Simulation summary

We ran HSE06 hybrid DFT on Mg6S2Te3Se (P1) (remark: doubtful) and found that its hole mass (harmonic mean over directions) is 0.756 m_e. When TiPd2O6 (P-31m, no. 162) is calculated with r2SCAN+rVV10, the mean electron effective mass is 0.64 m_e.